polar orthorhombic ZrO2 with Ti substituting for 6.25% of the cations ((001) layer under equibiaxial strain of +3%, one Zr30Ti2O64 special quasi-random cell, domain-wall-free switching through Pbcm with oxygen displaced across the cation layers) was studied in LDA (remark: the same calculation in r2SCAN+rVV10 missed its lab check; real films switch at far lower fields), where its theoretical intrinsic coercivity from the steepest slope of the polarization-reversal path, forward equals 13.0 MV/cm and its intrinsic coercive field from max. dE/dP along the path, backward switching equals 13.0 MV/cm.
Within transition-state theory on optB88-vdW//r2SCAN+rVV10, the reaction Ru(EtCp)2 → C14H17Ru* + H* (by C-H scission; Ru(EtCp)2 = bis(ethylcyclopentadienyl)ruthenium) at a full inhibitor layer of benzenethiol (bound by PhSH → C6H5* + S* + ½ H2; 1.9 per nm²) on bare Ru(0001) (1.57 nm² cell, gas at 10 Pa) (remark: not checked against measurements; an unconfirmed saddle; the inhibitors move aside, over an unknown barrier; with estimated vibrations) is found to have a log10 of the net turnover frequency in s⁻¹ at 150 °C, neglecting competing reactions of -20.7, a log10 of the net turnover frequency in s⁻¹ at 250 °C, neglecting competing reactions of -17.1 and a log10 of the net turnover frequency in s⁻¹ at 350 °C, neglecting competing reactions of -14.6.
molecular O2 trapped interstitially in an amorphous In/Ga/Zn oxide, In:Ga:Zn = 4:2:3 (cavity-adjacent site, triplet η¹-O2 when q = 0, terminal O not metal-coordinated, bound O at r(In–O) = 2.59 Å, E_C − E_F = 0, relative to O2(g)) was studied in HSE06 (remark: a learned potential made the glass; not checked against measurements, and a related check on crystals missed; without dispersion; one site in one model), where its formation energy in charge state 0 equals 1.10 eV and its formation energy in charge state -2 equals -0.10 eV.
Within HSE06-D3(BJ)//r2SCAN+rVV10, the reaction [C2H3O2]* + Mo(C6H6)2 → [C2H3O2]Mo(C6H6)* + C6H6 at a full inhibitor layer of acetic acid (bound by AcOH + NH2* → C2H3O2* + NH3; 4.3 per nm²) on a-Si3N4 with an areal density of 4.3 per nm² for NH2 and 4.3 per nm² for NH (1.16 nm² supercell) (remark: not checked against measurements; a structure isn't fully relaxed; its edge-sharing tetrahedra may be unusually reactive; one patch of a glass that a learned potential made; the slab has a lower form) is found to have a ΔE_r for forming the adsorbed products from the non-interacting reactants of 0.12 eV and a reaction energy from the separated reactants to the separated products of 1.61 eV.
AlN(0001), with NH2 on three in four of the top Al atoms and NH3 on the rest, after adsorbing 8.0 HF per nm² (1.00 nm² cell) was studied in r2SCAN+rVV10 (remark: the polar slab has an unscreened field), where its q_H from Bader charge analysis, averaged over added H with 1 N in the first coordination shell equals 0.40 e and its r(H-N), average bond length for added H atoms bonded to 1 N equals 1.022 angstrom.
The C_Ge defect in germanium was studied in r2SCAN with HSE06 band edges (remark: this method missed its lab check), where its only thermodynamically stable charge state equals 0.00 e.
The reaction O-H* + MoO2Cl2 → O-MoO2Cl* + HCl at a full inhibitor layer of acetic acid (bound by AcOH + OH* → C2H3O2* + H2O; 4.5 per nm²), less one molecule per cell, on hydroxylated monoclinic ZrO2(-111) with 4.5 bridging OH nm⁻² (1.33 nm² supercell) was studied in ωB97M-V//r2SCAN+rVV10 (remark: not checked against measurements), where its ΔE‡ relative to the separated reactants equals -0.91 eV, its activation barrier from the adsorbed state equals 1.33 eV, its ΔE‡ shift of the TS level by the inhibitor (inhibited − uninhibited, best site on each) equals 1.24 eV and its reaction energy from the separated reactants to the separated products equals -0.98 eV.
a free pair of neutral sodium and manganese atoms (lowest potential curve found, separated-atom asymptote set to zero) was studied in scalar-relativistic PBE0 (remark: not checked against measurements), where its energy relative to the separated atoms at R = 1.6 Å equals 5.723 eV, its energy relative to the separated atoms at R = 1.8 Å equals 3.173 eV, its energy relative to the separated atoms at R = 2 Å equals 1.836 eV, its energy relative to the separated atoms at R = 2.2 Å equals 1.093 eV, its energy relative to the separated atoms at R = 2.4 Å equals 0.533 eV and its energy relative to the separated atoms at R = 2.6 Å equals 0.116 eV.
An O atom (bonded to 3 In and 1 Ga; to 2 In and 1 Ga without the defect; 2.51 Å from the defect) at an O vacancy holding two H (charge 0; as two H on metals; the missing O was bonded to 1 In and 2 Ga; nearest metals Ga at 1.9 Å, Ga at 2.0 Å, In at 2.2 Å, In at 3.2 Å and Ga at 3.2 Å) in amorphous In-Ga oxide (In:Ga = 1:1) was studied in r²SCAN (remark: not checked against measurements; a learned potential made the glass; with the core hole its sign may differ), where its initial-state contribution to the O 1s binding energy shift from the average over O atoms in the defect-free film equals 0.02 eV and its O 1s binding energy shift in the initial-state approximation, relative to the same atom without the defect equals -0.27 eV.
Within PBE0-D3(BJ)//ωB97X-D3(BJ), the reaction BeCl2(g) + e⁻ → BeCl⁻(g) + Cl(g) (remark: not checked against measurements) is found to have a minimum energy thermochemically required for the reaction at 0 K of 4.38 eV.
polar orthorhombic (Pca21) HfO2 with Gd on 12.5% of the cation sites and compensating vacancies on 3.12% of the O sites (stress-free, one quasi-random Hf28Gd4O62 cell, single domain, axis 1 the long one and 3 along the polarization as counted from fluorite) was studied in r²SCAN (remark: not checked against measurements), where its C11 equals 329 GPa, its C22 equals 376 GPa, its C33 equals 381 GPa, its C23 equals 130 GPa, its C13 equals 109 GPa and its C12 equals 139 GPa.
single Sn atom on defective monolayer h-BN (free-standing, single N vacancy) was studied in r2SCAN+rVV10 (remark: this method missed its lab check), where its E_sheet + E_free atom − E_sheet+atom at the most stable site equals 2.82 eV, its transition-state energy relative to the isolated atom, for passage through the sheet equals 2.54 eV, its relative energy of the deepest site (zero: Sn atom in its bulk) equals 0.57 eV, its ΔE_TS for passing through the sheet (ref. bulk Sn) equals 5.93 eV, its energy relative to an adatom on the pristine sheet at its deepest site equals -2.27 eV and its energy difference between the penetration transition state and an adatom on the pristine sheet, positive if the transition state is higher equals 3.10 eV.
the aqueous conversion of [SnCl(OH)(H2O)2] (seesaw, singlet) to [SnCl(OH)(H2O)] (trigonal pyramidal, singlet) (atom balance closed with H2O(liq)) was studied in ωB97M-V/SMD//B3LYP-D4 with 12 explicit outer waters and a learned potential's vibrations (remark: not checked against measurements; unsure by about 10 kJ/mol), where its change in standard Gibbs free energy at 25 °C equals 2.0 kJ mol⁻¹.
Within scalar-relativistic PBE0, a free pair of neutral titanium and manganese atoms (lowest potential curve found, separated-atom asymptote set to zero) (remark: not checked against measurements) is found to have an energy relative to the separated atoms at R = 1.1 Å of 27.68 eV, an energy relative to the separated atoms at R = 1.2 Å of 14.50 eV, an energy relative to the separated atoms at R = 1.3 Å of 7.082 eV, an energy relative to the separated atoms at R = 1.4 Å of 3.337 eV, an energy relative to the separated atoms at R = 1.5 Å of 1.649 eV and an energy relative to the separated atoms at R = 1.6 Å of 0.607 eV.
Within r²SCAN, a Zn atom (neighbours O at 1.92, 1.93, 1.95 and 2.23 Å; nearest metal Ga at 2.93 Å; 3.97 Å from the defect) at an O vacancy (charge +1; the missing O was bonded to 3 Ga; nearest metals Ga at 1.5 Å, Ga at 2.0 Å, Ga at 2.9 Å, Zn at 3.4 Å and Ga at 3.5 Å) in amorphous ternary oxide containing gallium and zinc in a mole ratio of 2 to 1 (remark: a learned potential made the glass; this form is never the stable one in HSE06) is found to have a s-orbital spin population in the atom's PAW sphere of 0.002 electrons, a p-projected spin density integrated over the atomic PAW sphere of 0.001 electrons and a d component of the site-projected spin magnetisation (PAW sphere) of 0.001 electrons.
Within ωB97M-V/SMD//B3LYP-D4, the aqueous cleavage of the Si-O bond of Si(OH)3-OB(OH)3⁻ (a cluster model of borosilicate glass) by water (helped by H3PO4) (3 added explicit waters, c(etchant) = 1 mol/L, along the associative path) (remark: this method missed its lab check) is found to have a ΔG_PC relative to isolated reactants (T = 25 °C) of -9.8 kJ mol⁻¹.